Formula; Case; Theory; Calculated bandgap [eV]
ZrSnS4; sheet, on the lattice of ZrSnSe4; PW91; 0.4